DFT results

r²SCAN + spin-orbit coupling gives In₄RhCa (#51) (r2SCAN-optimized geometry with lattice parameters b < c < a) a Fermi velocity averaged over the Fermi surface of 7.87 ×10⁵ m/s.
HSE06 gives Ni₆MgGe₆ (#191) (relaxed using the r2SCAN functional) a Fermi velocity averaged over the Fermi surface of 5.32 ×10⁵ m/s.
PBEsol gives InPtY (#189) (relaxed using the r2SCAN functional) a Fermi velocity averaged over the Fermi surface of 4.56 ×10⁵ m/s.
HSE06 predicts that BaCd (Pm-3m) (r2SCAN structure) has a Fermi velocity averaged over the Fermi surface of 7.51 ×10⁵ m/s.
PBEsol predicts that CaIrSi3 (I4mm) (r2SCAN structure) has a Fermi velocity averaged over the Fermi surface of 6.12 ×10⁵ m/s.
PBEsol predicts that CdHf₂ (#139) (relaxed using the r2SCAN functional) has a Fermi velocity averaged over the Fermi surface of 4.63 ×10⁵ m/s.
r²SCAN + spin-orbit coupling predicts that Cu₂Sb (#129) (relaxed using the r2SCAN functional) has a Fermi velocity averaged over the Fermi surface of 9.96 ×10⁵ m/s.
HSE06 predicts that MoPt2Si3 (Pmc21) (r2SCAN structure, axes a < c < b) has a Fermi velocity averaged over the Fermi surface of 7.83 ×10⁵ m/s.
PBEsol predicts that CoWP (#62) (r2SCAN-relaxed structure, b < a < c) has a Fermi velocity averaged over the Fermi surface of 2.95 ×10⁵ m/s.
r²SCAN + spin-orbit coupling predicts that Pd₃LaS₄ (#223) (relaxed using the r2SCAN functional) has a Fermi velocity averaged over the Fermi surface of 3.35 ×10⁵ m/s.
LAK predicts that Rh₃LaSi₂ (#74) (r²SCAN geometry, c < a < b setting) has a Fermi velocity averaged over the Fermi surface of 5.70 ×10⁵ m/s.
HSE06 gives In₄IrBa (#51) (r2SCAN-optimized geometry with lattice parameters b < c < a) a Fermi velocity averaged over the Fermi surface of 7.37 ×10⁵ m/s.